Calculated properties

Nb4VN5 [C2/m, No. 12] by DFT (PBEsol) (remark: not the ground state) -> computed energy gap 0.00 eV